Computed values

Q: What does r²SCAN+rVV10 on rev-vdW-DF2 geometries give for an ordered monolayer of the phosphonic acid C12H27O3P (R-PO(OH)2 → RPO3H* + H*, R = dodecyl, H* on a surface anion) on adsorbate-free rutile-type SnO2(110) (3.11 molecules per nm², 2 per cell) (remark: not checked against measurements; sensitive to the slab's thickness; a proton has passed between the heads, so the equation gives their average form)?
A: The ΔE_rxn per molecule (vs uncoated surface + gas, negative if favourable) is -4.62 eV.

Q: What does LDA give for Lu-substituted polar orthorhombic HfO2 with Lu on 6.25% of cation sites and 1.56% of the O sites vacant to compensate it ((111) film at 0% biaxial strain, one quasi-random Hf30Lu2O63 cell) (remark: not checked against measurements)?
A: The calculated Eg (counting any defect levels) is 3.4 eV.

Task: estimate the HSE06 result for Na on Al's site in wurtzite AlN in P63mc (charge 0, spin 1, about Cs symmetry, nucleus: Al with 4 N at 1.87 to 1.89 Å, 1.89 Å from the atom with the most spin, mean of 2 alike) (remark: the isotropic part lacks core polarization).
Answer: principal ²⁷Al hyperfine coupling of smallest magnitude -12.9 MHz, ²⁷Al principal hyperfine constant Aii (middle in magnitude) -14.2 MHz and largest-magnitude principal value of the ²⁷Al hyperfine tensor -14.5 MHz

Task: estimate the r2SCAN result for substitutional C on an Hf site near the amorphous HfO2/amorphous SiO2 interface (0.1 Å into the amorphous SiO2 from interface 2, at a site bonded to 7 O) (remark: one site in one model; shallow levels aren't counted; includes a wider rearrangement of the stack; its depth differs with its charge).
Answer: preferred charge state for a Fermi level at the valence band top of amorphous HfO2 2 e and q at EF = E_CBM of amorphous HfO2 -4 e

Task: estimate the rev-vdW-DF2 result for the reaction Ir(EtCp)(cod)* → Ir(cod)* + (EtCp)* on Ir(211) precovered with 5.5 H per nm² (1.82 nm² cell, cod: 1,5-cyclooctadiene) (remark: this method missed its lab check on clean surfaces' barriers; the barrier may be far too high, as the path may not begin at the reactant's lowest pose; any barrier to entering the layer is left out; DFT didn't follow the whole path).
Answer: ETS − E(gas-phase reactant) -0.49 eV

Task: estimate the r²SCAN+rVV10 result for the reaction In(CH3)3(g) → In(CH3)2* + CH3* (dissociative adsorption; In(CH3)2 goes to the P atom and CH3 to the In atom) at two bonded surface atoms (bare In and bare P) on clean (110)-oriented InP surface (1.47 nm² cell) (remark: other bonds change too; charges from the smooth valence density).
Answer: Bader charge on the reacting P atom in the transition state -0.97 e and Bader charge on the reacting C atom in the transition state -0.35 e

Task: estimate the TASK on r²SCAN+rVV10 geometries result for Cl-doped 2H-WSe2 (P63/mmc) with 2.08% of Se sites substituted (6.7×10²⁰ cm⁻³) (bulk layered crystal, periodic array of neutral dopants, at the undoped r2SCAN+rVV10 lattice, no spin-orbit coupling) (remark: not checked against measurements).
Answer: energy shift of the top of the valence band on doping, with the cores of the host atoms lined up -0.028 eV, fraction of spectral weight preserved at the valence band edge 99 %, projection of the VBM state onto Cl 0.2 %, energy of the minority-spin valence band edge relative to the majority-spin edge 0.014 eV, change in CBM energy due to doping, with the host atom cores as reference -0.055 eV and spectral weight retained by the conduction band edge 90 %

Task: estimate the PBEsol on HSE06 geometries result for Si on B's site next to a vacancy of N in BN in F-43m (charge -1, spin 1/2, about C1 symmetry).
Answer: integrated spin density summed over all B sites 0.58 electrons, integrated spin density summed over all N sites 0.23 electrons and integrated spin density summed over all Si sites 0.19 electrons